1. SiO2/Al0.25Ga0.75N system (polar Al0.25Ga0.75N orientations), Al atom (bonded to 4 N at 1.89 to 1.92 Å; 5.6 Å from the defect's centre; 3.9 Å into the Al0.25Ga0.75N from the interface at the N face (000-1) of Al0.25Ga0.75N) at interstitial H (charge +1; 5.1 Å into the Al0.25Ga0.75N from the interface at the N face (000-1) of Al0.25Ga0.75N) in a stack: PBEsol ΔSCF on HSE06 geometries (remark: atoms' shifts narrowly missed their lab check; one small model of the interface; the frozen core made Al's shifts 12% off in test molecules) Al 2p final-state shift vs. the average peak position in the interior of the pristine Al0.25Ga0.75N 0.02 eV